SevenNet-l3i5 (machine-learned potential) run on Ti₂CrRu intermetallic (space group Fm3̄m) finished: E_form = -0.4 eV/atom